{"formula": "Mo4AuGeC2", "sg": "P-6m2, No. 187", "xc": "MACE-MPA-0 (machine-learned potential)", "enthalpy of formation [eV per atom]": -0.06}
{"formula": "Rb2GeSb2", "sg": "Ibam, No. 72", "case": "on the lattice of Rb2SnSb2", "xc": "HSE", "computed minimum direct band gap [eV]": 1.183, "shear modulus (VRH average) [GPa]": 7.08, "Young's modulus E in the Hill approximation [GPa]": 17.40, "Poisson's ratio (Voigt–Reuss–Hill average)": 0.229, "aggregate compressional wave velocity VP [km s⁻¹]": 2.342, "vt (polycrystal) [km s⁻¹]": 1.388}
{"formula": "Ca4Bi2O", "sg": "I4/mmm, No. 139", "xc": "LAK", "harmonic mean of the directional hole effective masses [mₑ]": 0.204}
{"formula": "Ti6AgSe8", "sg": "R-3, No. 148", "xc": "r²SCAN", "crystal density [g cm⁻³]": 5.164, "mean NN distance [Å]": 2.523, "a-axis length [Å]": 10.10, "unit cell dimension c [Å]": 11.22, "average distance from the Ti site to its 9 nearest neighbors [Å]": 2.798}
{"formula": "Zr5Sb4", "sg": "P63/mcm, No. 193", "case": "-3% biaxial strain in the (11-20) plane", "xc": "PET-OMAD-S (machine-learned potential)", "E_strain [meV atom⁻¹]": 27.15, "mean biaxial stress (tension positive) [GPa]": -7.065}
{"formula": "SbMnSe5", "sg": "P21/m, No. 11", "xc": "rVV10", "net magnetization [Bohr magnetons per atom]": 0.42}
{"formula": "La2AsSe", "sg": "C2/c, No. 15", "xc": "HSE", "computed band-gap energy [eV]": 0.00}
{"formula": "InAlSe2", "sg": "Cm", "xc": "SCAN", "remark": "doubtful: it includes the strain energy of another functional's geometry", "enthalpy of formation [eV per atom]": -0.77}
{"formula": "La2Pt2SiGe3", "sg": "Amm2, No. 38", "xc": "GGA-PBEsol", "volume [Å^3/atom]": 20.3}
{"formula": "La2Pd4Pt2Si", "sg": "C2/m, No. 12", "xc": "r²SCAN", "average distance from the Si site to its 6 nearest neighbors [Å]": 2.472}
{"formula": "Mg4Mo3WN8", "sg": "Imm2, No. 44", "case": "-2% biaxial strain in the (001) plane", "xc": "r²SCAN", "harmonic mean of the directional hole effective masses [mₑ]": 0.376, "E_strain [meV atom⁻¹]": 15.77, "mean biaxial stress (tension positive) [GPa]": -13.20}
{"formula": "MgCd6ZnS8", "sg": "P-42m", "case": "at 2 GPa", "xc": "evGW0@r2SCAN", "computed band-gap energy [eV]": 2.75}
{"formula": "Y8FeSb3Te4", "sg": "R-3m", "xc": "MACE-MPA-0 (machine-learned potential)", "lowest zone-centre optic mode frequency (negative when imaginary) [1/cm]": 44.69}
{"formula": "La2OsFeSi4", "sg": "Amm2, No. 38", "xc": "r²SCAN", "near-Fermi-level density of states (DOS, window half-width ≈ 0.2 eV) [states/eV per atom]": 0.512}
{"formula": "NiPtAg4Cu10", "sg": "Pm, No. 6", "case": "-1.5% uniaxial strain along [001]", "xc": "EAM (force field)", "E_strain [meV atom⁻¹]": 1.495, "uniaxial stress (tension positive) [GPa]": -2.347}
{"formula": "Ba4Sr6PdPt", "sg": "Pmmm", "xc": "BEEF-vdW", "remark": "doubtful: it includes the strain energy of another functional's geometry", "enthalpy of formation [eV per atom]": -0.28}
{"formula": "infinite-layer SrCuO2", "case": "-1.5% uniaxial strain along [001]", "xc": "rMS-RPBEl", "volume [Å^3/atom]": 13.6}
{"formula": "MnCoNi2B4", "sg": "Pm, No. 6", "xc": "WC", "net magnetization [Bohr magnetons per atom]": 0.05}
{"formula": "CoPd3Ni4", "sg": "P4/mmm", "xc": "r²SCAN", "near-Fermi-level density of states (DOS, window half-width ≈ 0.2 eV) [states/eV per atom]": 1.153, "spin polarization around the Fermi energy [%]": -73.64, "largest atomic spin magnetic moment [Bohr magnetons]": 2.028}
{"formula": "Cs3VTe4", "sg": "I-43m, No. 217", "xc": "evGW@r2SCAN", "computed minimum direct band gap [eV]": 3.264}
{"formula": "Co2S", "sg": "Cmcm, No. 63", "case": "at 8 GPa", "xc": "vdW-DF2", "near-Fermi-level density of states (DOS, window half-width ≈ 0.2 eV) [states/eV per atom]": 1.119}
{"formula": "Ge3Te4", "sg": "R-3m, No. 166", "xc": "rev-vdW-DF2", "volume [Å^3/atom]": 27.7}
{"formula": "Pd3CoPtNi5", "sg": "Pm, No. 6", "case": "-1.5% biaxial strain in the (001) plane", "xc": "EAM (force field)", "E_strain [meV atom⁻¹]": 4.176, "mean biaxial stress (tension positive) [GPa]": -3.655}
{"formula": "CuAgSb2S4", "sg": "Pmn21, No. 31", "xc": "r²SCAN", "enthalpy of formation [eV per atom]": -0.28}
{"formula": "VZrS2Se2", "sg": "P-3m1, No. 164", "case": "at 1 GPa", "xc": "revTPSS", "largest atomic spin magnetic moment [Bohr magnetons]": 1.163}
{"formula": "MoFeCo4Al2", "sg": "R-3m, No. 166", "xc": "MACE-MPA-0 (machine-learned potential)", "enthalpy of formation [eV per atom]": -0.26}
{"formula": "Ir3RuTe8", "sg": "R-3, No. 148", "xc": "GGA-PBEsol", "enthalpy of formation [eV per atom]": -0.28}
{"formula": "BaSrBi2O6", "sg": "Cm", "xc": "HSE", "energy at which optical absorption first reaches 10 per micrometre [eV]": 1.797, "R(589 nm) [%]": 48.00, "n at 589 nm": 2.643, "imaginary refractive index (589 nm)": 2.657, "n at 193 nm": 2.219, "imaginary refractive index (193 nm)": 0.900}
{"formula": "TiCoIrAl", "sg": "P4222, No. 93", "xc": "r2SCAN+rVV10", "net magnetization [Bohr magnetons per atom]": 0.25}
{"formula": "perovskite-type Mn4C", "xc": "GGA-PBEsol", "remark": "doubtful", "compression modulus [GPa]": 227}
{"formula": "HfPt2Se3Te3", "sg": "P3m1, No. 156", "xc": "r2SCAN+D3(BJ)", "elastic stiffness constant C33 [GPa]": 31.52, "elastic stiffness constant C44 [GPa]": 21.20, "Poisson's ratio (Voigt–Reuss–Hill average)": 0.223}
{"formula": "VSnPtSe6", "sg": "Cm, No. 8", "case": "spins alternating (010) planes", "xc": "rVV10", "volume [Å^3/atom]": 23.4}